Computed values

At the r2SCAN+rVV10 level, Hf6CO [P-31c] shows a heat of formation of -1.0 eV per atom.